Calculated properties

low-density amorphous InGaZnO$_4$ (5.24 g/cm³), O atom (bonded to 1 In, 1 Ga and 1 Zn at 1.82 to 2.05 Å) (the higher in coupling of 2 such), defect-free, melt-quenched sample 5 by HSE06 on r2SCAN geometries (remark: such values missed their lab check; a learned potential made the glass) => quadrupole coupling C_Q of ¹⁷O 5.71 MHz
amorphous In-Ga-Zn-O (In:Ga:Zn = 2:1:1), O atom (bonded to 2 In and 1 Ga at 1.86 to 2.16 Å), defect-free, melt-quenched sample 1 by LAK on r2SCAN geometries (remark: such values missed their lab check; a learned potential made the glass) => quadrupole coupling C_Q of ¹⁷O 4.60 MHz
amorphous In-Ga-Zn-O (In:Ga:Zn = 1:2:1), O atom (bonded to 1 In, 1 Ga and 2 Zn; 3.76 Å from the defect) at an O vacancy (charge +2; the missing O was bonded to 1 In and 2 Ga; nearest metals In at 1.8 Å, Ga at 2.1 Å, Ga at 2.9 Å, Zn at 3.2 Å and Ga at 3.3 Å) by HSE06 on r2SCAN geometries (remark: such values missed their lab check; a learned potential made the glass) => quadrupole coupling C_Q of ¹⁷O -3.47 MHz
amorphous In-Ga-Zn oxide (In:Ga:Zn = 2:2:1), O atom (bonded to 1 In, 2 Ga and 1 Zn at 1.88 to 2.10 Å), defect-free, quenched sample 7 by HSE06 on r2SCAN geometries (remark: such values missed their lab check; a learned potential made the glass) => quadrupole coupling C_Q of ¹⁷O 4.04 MHz
amorphous In-Ga-Zn oxide (In:Ga:Zn = 5:1:3), O atom (bonded to 4 In at 2.13 to 2.28 Å), defect-free, quenched sample 4 by HSE06 on r2SCAN geometries (remark: such values missed their lab check; a learned potential made the glass) => quadrupole coupling C_Q of ¹⁷O -1.10 MHz
amorphous In-Ga-Zn-O (In:Ga:Zn = 1:1:2), O atom (bonded to 2 Ga and 1 Zn at 1.84 to 1.97 Å) (the higher in coupling of 2 such), defect-free, melt-quenched sample 5 by r2SCAN meta-GGA (remark: such values missed their lab check; a learned potential made the glass) => quadrupole coupling C_Q of ¹⁷O 4.22 MHz, field-gradient asymmetry η 0.36
amorphous In-Ga-Zn-O (In:Ga:Zn = 4:2:3), O atom (bonded to 3 In and 1 Zn; 3.63 Å from the defect) at an O vacancy holding one H (charge -1; as H on metal; the missing O was bonded to 1 In, 1 Ga and 2 Zn; nearest metals In at 1.4 Å, In at 2.1 Å, In at 2.1 Å, Zn at 3.0 Å and Ga at 3.4 Å) by LAK on r2SCAN geometries (remark: such values missed their lab check; a learned potential made the glass; metals trap two of the electrons, and in HSE06 such forms are almost never as stable as charge +1) => quadrupole coupling C_Q of ¹⁷O -2.19 MHz
amorphous Ga-Zn-O with Ga:Zn = 5:1, O atom (bonded to 3 Ga at 1.85 to 1.88 Å), defect-free, melt-quenched sample 2 by LAK on r2SCAN geometries (remark: such values missed their lab check; a learned potential made the glass) => quadrupole coupling C_Q of ¹⁷O 5.53 MHz
amorphous In-Ga-Zn-O (In:Ga:Zn = 3:1:1), O atom (bonded to 2 In and 1 Ga at 1.82 to 2.13 Å), defect-free, melt-quenched sample 4 by r2SCAN with semicore states (remark: such values missed their lab check; a learned potential made the glass) => quadrupole coupling C_Q of ¹⁷O 5.16 MHz
amorphous-phase Ga$_2$O$_3$, O atom (bonded to 3 Ga; 2.55 Å from the defect) (the lower in coupling of 2 such) at an O vacancy holding one H (charge -1; as H on metal; the missing O was bonded to 3 Ga; nearest metals Ga at 1.6 Å, Ga at 1.9 Å, Ga at 2.4 Å, Ga at 3.2 Å and Ga at 3.5 Å) by HSE06 on r2SCAN geometries (remark: such values missed their lab check; a learned potential made the glass; metals trap two of the electrons, and in HSE06 such forms are almost never as stable as charge +1) => quadrupole coupling C_Q of ¹⁷O 6.09 MHz
amorphous In-Ga-Zn-O (In:Ga:Zn = 5:1:6), O atom (bonded to 2 In and 1 Zn at 1.94 to 2.20 Å), defect-free, melt-quenched sample 1 by HSE06 on r2SCAN geometries (remark: such values missed their lab check; a learned potential made the glass; the sign means little, as η is near 1) => quadrupole coupling C_Q of ¹⁷O -3.70 MHz